Simulation summary

compound & symmetry & case & method & remark & result \\
\hline
F_O defect in amorphous InGaZnO₄ & - & at an O site originally bonded to Ga at 1.86 Å, Ga at 1.90 Å, Zn at 2.06 Å, In at 2.29 Å, Fermi level at the conduction band minimum, against ½F2 and ½O2 & r2SCAN & a learned potential made the glass; not checked against measurements; one site in one model; the ion has left its site, so it's more like an interstitial near a neutral vacancy & formation energy of the defect in the -1 charge state 0.98 eV \\
Co on V(100) in pseudomorphic registry & - & - & r2SCAN+rVV10 & this method missed its lab check on wetting; the slab's magnetism may be an artefact; the reference is hcp Co, though this method puts fcc lower & energy cost per film atom of growing monolayer 1 from strain-free bulk metal (negative when wetting is favoured) -0.19 eV; energy change per atom on transferring metal from its unstrained bulk to monolayer 2 0.03 eV; energy change per atom on transferring metal from its unstrained bulk to monolayer 3 -0.03 eV; change in surface energy on adding the first monolayer, relative to the bulk metal -0.34 J/m2 \\
NO on the 2×1 reconstructed Si(100) surface terminated by one H per dimer atom & - & coverage 0.85 per nm², intact & r2SCAN+rVV10 & at best metastable, as a reacted form is lower in r2SCAN+rVV10 & surface preparation energy (distortion to the adsorption geometry) 0.01 eV; molecular deformation energy on adsorption 0.00 eV; interaction energy between the distorted adsorbate and distorted surface -0.21 eV; nonlocal vdW term of the adsorption energy -0.12 eV; change in zero-point energy upon adsorption 0.02 eV; highest adsorbate harmonic frequency 1882 cm-1 \\
MoSi2-type CuHf₂ & I4/mmm, #139 & r2SCAN structure & r2SCAN + Boltzmann transport with a constant mean free path & this method missed its lab check; a component's sign depends on the scattering that is assumed; the bands' parts of the mean Hall coefficient nearly cancel, so unequal scattering could change even its sign & ordinary low-field Hall coefficient RH for B ∥ a at 295 K (negative for electrons) 0.324 ×10⁻¹⁰ m³/C; low-field ordinary Hall coefficient RH at 295 K for B ∥ c -0.390 ×10⁻¹⁰ m³/C; direction-averaged initial slope dρ_H/dB of the ordinary Hall resistivity at 295 K (negative if electron-like) 0.086 ×10⁻¹⁰ m³/C \\
lanthanum-doped HfO₂, monoclinic P21/c polymorph, 6.25% cation-site substitution, 1.56% of O sites vacant as compensation & - & clamped to the polar phase's (001) plane at +3% biaxial strain, in its own lowest orientation, one quasi-random Hf30La2O63 cell & HSE06 on r2SCAN+rVV10 geometries & not checked against measurements & computed Eg (counting any defect levels) 5.12 eV \\
densified SiO₂ glass & - & one H2O molecule & transition-state theory on r2SCAN+rVV10 & not checked against measurements; the glass is a bond-switching model; may hold only below about 10^5 Pa; uncertain by an order of magnitude or more; a real film may be far more permeable; in some cells a lower path may be missing & log10 of the permeability coefficient in mol/(m·s·Pa) at infinite dilution and 25 °C, median over 5 simulation cells -28.1 \\
monoclinic HfO₂ & - & vacancy on the Hf sublattice, net spin 1 μB at charge -1 and 0 μB at charge -2, in a metastable form at charge -2 & r2SCAN & one charge is never the lowest (negative U); one vibration describes it poorly; from an extrapolated curve; such values missed their lab check & Huang–Rhys S of the final charge state -1 after a vertical transition at the geometry of charge state -2 60 \\
diffusion of the Si self-interstitial in bulk C54 TiSi2 & - & - & r2SCAN & this method missed its lab check & migration barrier Em 0.06 eV \\
4H-SiC & P63mc & O on C's site next to a vacancy of Si, 4H polytype, charge -2, on the Si site with 4 C at 1.88 to 1.89 Å and the C site with 4 Si at 1.88 to 1.90 Å, atom: C with 3 Si at 1.77 to 1.78 Å, 2.1 Å from the defect & r2SCAN ΔSCF & such values missed their lab check & C 1s BE shift referenced to the same crystallographic site in the pristine host -2.67 eV; ΔEB(C 1s) relative to the perfect-crystal C site average -2.70 eV; C 1s initial-state CLS vs. the equivalent site in defect-free bulk -2.50 eV; screening contribution to the C 1s binding-energy shift with respect to the corresponding site in the pristine crystal -0.17 eV \\
dissociation of adsorbed N₂ into 2 adsorbed N atoms on Al/Ni-terminated NiAl(110) & - & - & RPBE//rev-vdW-DF2 & - & apparent activation barrier, referenced to the gas-phase reactant 2.66 eV \\
C₂H₅ adsorbed on Cu(111) & - & 0.9 nm² cell & optB88-vdW//rev-vdW-DF2 & - & adlayer formation energy per adsorbate at 7.8/nm², with gaseous CH₄ and H₂ as reference states 1.81 eV; adlayer formation energy per adsorbate at 8.9/nm², with gaseous CH₄ and H₂ as reference states 2.09 eV; adlayer formation energy per adsorbate at 10.0/nm², with gaseous CH₄ and H₂ as reference states 2.31 eV \\
GaN & - & pair made of S at the N position and H in an interstitial position, charge 0, Cs symmetry & PBEsol at r2SCAN's lattice & - & length of the shortest H–Ga bond at the defect center 1.630 Å \\
the second transition state in the aqueous cleavage of the Si-Ge bond of SiH(GeH3)F-GeH3 (a cluster model of SiGe) by water & - & 3 further explicit waters, in pure water, associative path; at this point: Si-Ge breaks & ωB97M-V/SMD//B3LYP-D4 & - & bond order (Wiberg) of the Si–Ge linkage to the departing fragment 0.14; IAO partial charge of the central Si 1.27 e; leaving-germanium IAO charge -0.37 e \\
rearranged F-containing amorphous Al₂O₃ after replacement of 2.7 O/nm² with 2 F each & - & reaction O(surface) + F2(g) → 2 F(surface) + 1/2 O2(g), 1.11 nm² cell & r2SCAN+rVV10 & not checked against measurements; one patch of a glass that a learned potential made & mean energy change of the reaction on going from zero to this coverage -4.85 eV \\
GeH4 adsorbed on bare Co(0001) & - & coverage 1.19 per nm², reacted: split into GeH (on Co) and 3 × H (on Co), 3 Ge-H bonds opened & RPBE & - & closest bonding distance of adsorbate Ge to surface Co 2.32 Å \\
H₂_ads → 2 H_ads on Mo(110) (CO precoverage = 12.5 nm⁻²) & - & 1.12 nm² cell & rev-vdW-DF2 & - & H–H separation in the transition state of the bond undergoing scission 1.11 Å; ν_imag of the transition state (magnitude, slab frozen) 663 cm-1; net Bader charge of the adsorbate at the transition state -0.30 e; zero-point energy correction to the forward activation energy 0.02 eV \\
amorphous Si₂N₂O with surface coverages of 1.7 nm⁻² for NH₂, 3.4 nm⁻² for OH and 3.4 nm⁻² for NH & - & reaction O-H* + Ru(tmm)(CO)3 → O-Ru(CO)3(tmm·H)* (Ru(tmm)(CO)3 = tricarbonyl(trimethylenemethane)ruthenium) at a full inhibitor layer of (dimethylamino)trimethylsilane (bound by SiMe3(NMe2) + H* → SiC3H9* + C2H7N; 2.5 per nm²), 1.18 nm² cell, gas at 10 Pa & transition-state theory on ωB97M-V//r2SCAN+rVV10 & not checked against measurements; from a constrained structure, not a true saddle; its edge-sharing tetrahedra may be unusually reactive; one patch of a glass that a learned potential made; the final products' energy is unknown; the slab has a lower form; with estimated vibrations & log10(net TOF / s⁻¹) at 150 °C, without competing reactions -40.1; log10(net TOF / s⁻¹) at 250 °C, without competing reactions -32.6; log10(net TOF / s⁻¹) at 350 °C, without competing reactions -27.5 \\
NiSi₂ & Fm-3m, #225 & freestanding 2.18-nm-thick (111)-oriented thin film, 21 atomic layers, both faces Si-terminated and cut 0.78 Å above the next Ni layer, 300 K, current along [1-21] & r2SCAN & not checked against measurements & ballistic conductance per unit width 13.8 G₀/nm; G_ballistic/A 0.490 ×10¹⁵ S/m²; ballistic conductance per unit area relative to bulk 0.857; (σ/τ)/(σ/τ)_bulk at equal constant τ 0.710 \\
the gas-phase dissociation Htriaz⁺ (rearranged) → triaz⁺ + H & - & parent molecule: 1,3-diisopropyltriazene, triaz: the neutral radical of the 1,3-diisopropyltriazenido ligand & ωB97M-V//ωB97X-D3(BJ) & not checked against measurements; the ion is at best metastable & dissociation energy at 0 K 3.09 eV \\
gas-phase dissociative ionization e⁻ + SnCp2 → SnCp⁺ + Cp + 2 e⁻ & - & - & PBE0-D3(BJ)//ωB97X-D3(BJ) & not checked against measurements & thermochemical threshold at 0 K 7.85 eV \\
Ru(cymene)(chd) adsorbed on Ru(0001) & - & chd: 1,3-cyclohexadiene, cymene: p-cymene & rev-vdW-DF2 & - & shortest interfacial C–Ru bond, adsorbate C to surface Ru 2.24 Å; shortest interfacial H–Ru bond, adsorbate H to surface Ru 1.92 Å; longest intra-adsorbate Ru-C bond length 2.32 Å; longest C-C bond length in the adsorbate 1.54 Å; r(C–H) within the adsorbate 1.15 Å \\
a-In–Ga–Zn–O with cation ratio In:Ga:Zn = 1:2:1 & - & O atom (bonded to 2 In and 2 Zn at 2.05 to 2.19 Å), defect-free, quenched sample 4 & HSE06 on r2SCAN geometries & such values missed their lab check; a learned potential made the glass; the sign means little, as η is near 1 & ¹⁷O quadrupole coupling C_Q (eQV_zz/h) -2.09 MHz \\
aqueous cleavage of the Si-C bond of Si(OH)3-C≡CH (a cluster model of a low-k film, as made or after a plasma) by acid hydrolysis with H3O⁺ & - & 3 further explicit waters, etchant at 1 mol/L, associative path & LC-ωPBE-D3(BJ)/SMD//B3LYP-D4 & this method missed its lab check; probably too high, as the hydronium must stay beside the bond & relative Gibbs energy of the pre-reactive complex (25 °C, separated reactants as zero) 32.7 kJ mol⁻¹; Gibbs free energy change at 25 °C from the separated reactants to transition state 1 (Si-O bond-forming step) 84.6 kJ mol⁻¹; G(adduct intermediate) − G(separated reactants) at 25 °C 78.0 kJ mol⁻¹; ΔG(TS2) vs. separated reactants (Si–C scission, 3 H transfers, 25 °C) 155.7 kJ mol⁻¹; free energy of the product complex with respect to the isolated reactants at 25 °C -24.9 kJ mol⁻¹ \\
TiN(100) (clean surface) & - & reaction HexSH → C6H13S* + H* (by S-H scission, with the H going to the surface's N; HexSH = hexanethiol), 1.16 nm² cell & optB88-vdW//r2SCAN+rVV10 & r2SCAN+rVV10 missed its lab check on barriers; crowded by its periodic images & activation energy Ea referenced to the adsorbed state 0.32 eV \\
a-In–Ga–Zn–O with cation ratio In:Ga:Zn = 5:1:3 & - & O atom (bonded to 2 In and 2 Zn; 2.97 Å from the defect) at an O vacancy (charge +2; the missing O was bonded to 3 In; nearest metals In at 2.3 Å, In at 2.6 Å, In at 2.6 Å, Zn at 2.9 Å and In at 2.9 Å) & LAK on r2SCAN geometries & such values missed their lab check; a learned potential made the glass; the sign means little, as η is near 1 & ¹⁷O quadrupole coupling C_Q (eQV_zz/h) -1.76 MHz \\
the gas-phase dissociative ionization e⁻ + TaMe3 → TaMe2 + CH3⁺ + 2 e⁻ & - & - & ωB97M-V//ωB97X-D3(BJ) & not checked against measurements; a ground state's spin is unsure; spin-contaminated & thermochemical threshold at 0 K 12.85 eV \\
a-Si₃N₄ with 4.3 NH₂/nm² and 4.3 NH/nm² & - & reaction [C5H7O2]* + Hf(NEtMe)4 → NEtMe* + [C5H7O2]Hf(NEtMe)3 (Hf(NEtMe)4 = tetrakis(ethylmethylamido)hafnium) at a full inhibitor layer of acetylacetone (enol) (bound by Hacac + NH2* → C5H7O2* + NH3; 3.4 per nm²), less one molecule per cell,, 1.16 nm² cell & ωB97M-V//r2SCAN+rVV10 & not checked against measurements; from a constrained structure, not a true saddle; its edge-sharing tetrahedra may be unusually reactive; one patch of a glass that a learned potential made; the slab has a lower form & energy of the transition state with respect to the separated reactants 2.59 eV \\
gaseous GeCl2(CO)⁺ & - & doublet, cation of: carbonyldichlorogermanium & ωB97X-D3(BJ) & - & stockholder (Hirshfeld) charge on Ge 0.58 e; Hirshfeld charge on each Cl atom 0.04 e; Hirshfeld charge of the carbonyl ligand 0.33 e; net Hirshfeld spin population at the Ge site 0.58; Hirshfeld spin population on each Cl atom 0.17; Hirshfeld spin population of the CO ligand 0.07 \\
one Mn atom on suspended single-layer 1T-PtS₂ with a closest-spaced pair of V_S, one per face & - & - & HSE06+rVV10 on r2SCAN+rVV10 geometries & the same calculation in r2SCAN+rVV10 missed its lab check; the empty opening is metastable & ΔETS for atom permeation, referenced to the gas-phase atom -2.37 eV; relative energy of the pass-through transition state (zero: adatom on pristine sheet) -0.04 eV \\
the gas-phase ligand exchange MoOCl3 + SiH2I2 → MoOCl2I + SiH2ClI & - & - & r2SCAN-D4//ωB97X-D3(BJ) & not checked against measurements & ΔH‡(298 K) relative to separated reactants on the doublet surface 23.2 kJ mol⁻¹ \\
cleavage of the Zr–O bond by HF in water for the Zr(OH)₃-OZr(OH)₃ cluster model of ZrO₂ & - & 3 further explicit waters, etchant at 1 mol/L, a path on which the metal first binds the new group & ωB97M-V/C-PCM//B3LYP-D4 & this method missed its lab check; includes the metal's uptake of water; the metal may hold too few waters; forms with a further bridge, which can be much lower, were left out & relative Gibbs energy of the pre-reactive complex (25 °C, separated reactants as zero) -88.9 kJ mol⁻¹; Gibbs free energy change at 25 °C from the separated reactants to transition state 1 (Zr-F bond-forming step) -76.4 kJ mol⁻¹; G(intermediate) − G(separated reactants) at 25 °C (bond intact, new non-aqua ligand on the metal) -175.9 kJ mol⁻¹; Gibbs energy of the Zr–O cleavage transition state (TS2) at 25 °C measured from the reactants at infinite separation -109.7 kJ mol⁻¹; free energy of the product complex with respect to the isolated reactants at 25 °C -131.2 kJ mol⁻¹ \\
cubic In₂O₃ & - & pair made of F in an interstitial position and H in an interstitial position, charge +1, spin 1/2, about C1 symmetry, nucleus: H with 1 O at 0.98 Å, part of the defect, 7.44 Å from the atom with the most spin & HSE06 & the defect's images may have set the spin's place & isotropic hyperfine constant a of the ¹H nucleus -0.04 MHz; ¹H dipolar hyperfine coupling T (A∥ = a_iso + 2T) 0.39 MHz; Voronoi spin population of the atom 0.000 electrons \\